Within ωB97M-V//PBE0-D3(BJ), gaseous Co(dmamp)2 (dmamp: 1-dimethylamino-2-methyl-2-propoxo) is found to have an energy of the quartet relative to the doublet of 20.3 kJ/mol.
Within r²SCAN-D4//PBE0-D3(BJ), gaseous Co(dmap)2 (dmap: 1-dimethylamino-2-propoxo) is found to have an energy of the quartet relative to the doublet of 45.6 kJ/mol.
Within PBE0-D3(BJ), gaseous TaMe2 (remark: a ground state's spin is unsure) is found to have an energy of the quartet relative to the doublet of -2.3 kJ/mol.
gaseous ZrF was studied in r²SCAN-D4//PBE0-D3(BJ) (remark: a ground state's spin is unsure), where its energy of the quartet relative to the doublet equals -9.5 kJ/mol.
gaseous Ru(mmp)3 (mmp: 1-methoxy-2-methyl-2-propoxo) was studied in ωB97M-V//PBE0-D3(BJ), where its energy of the quartet relative to the doublet equals 56.9 kJ/mol.
Within PBE0-D3(BJ)//ωB97X-D3(BJ), gaseous CoCp2 is found to have an energy of the quartet relative to the doublet of 9.6 kJ/mol.
gaseous IrBr4 was studied in ωB97M(2)//PBE0-D3(BJ) (remark: a ground state's spin is unsure), where its energy of the quartet relative to the doublet equals 16.0 kJ/mol.
gaseous ZrEt was studied in PBE0-D3(BJ) (remark: a ground state's spin is unsure), where its energy of the quartet relative to the doublet equals -11.0 kJ/mol.
gaseous Ni(CH3N(CH3)CHCH(CH3)O)(dmap) (dmap: 1-dimethylamino-2-propoxide) was studied in ωB97M-V//ωB97X-V (remark: spin-contaminated), where its energy of the quartet relative to the doublet equals 34.9 kJ/mol.
Within PBE0-D3(BJ), gaseous IrI4 is found to have an energy of the quartet relative to the doublet of 28.9 kJ/mol.
Within ωB97M-V//ωB97X-D3(BJ), gaseous Ir((CH3)3CNH)F5 (remark: spin-contaminated; strong spin-orbit coupling is left out) is found to have an energy of the quartet relative to the doublet of 15.2 kJ/mol.